Computed values

Ge3SeTe2 (space group P3m1) by r2SCAN+rVV10 → shear modulus 28 GPa, Young's modulus 67 GPa
MgNiO2 (magnesium nickel oxide) (space group P4/mmm) by r2SCAN+U, Reuss's bound at 300 K → Reuss bulk modulus at 300 K by r2SCAN+U 179.7 GPa
Th3P4 (trithorium tetraphosphide) (space group I-43d), temperature: 600, bands: hse06, carriers: electrons, doping: 19 by strained cells' levels (r2SCAN, without spin-orbit coupling) → electrons' deformation potential 4.5 eV
AlB2N2Ti2 (space group R-3m) by r2SCAN → volume 8.8 Å³ per atom